Calculated properties

compound & space group & case & theory & result \\
\hline
WLa$_4$As$_2$Te & P2/m, No. 10 & - & DFT-PBEsol & energy of formation -0.66 eV per atom \\
Ni$_3$Ba & R-3m, No. 166 & biaxially strained by +3% in the (0001) plane, cell otherwise fixed & DFT-r2SCAN & density of states within about 0.2 eV of the Fermi level 0.917 states/eV per atom; mean Fermi velocity 2.894 10⁵ m/s; energy relative to the unstrained cell 25.48 meV/atom; mean in-plane stress, positive in tension 6.729 GPa \\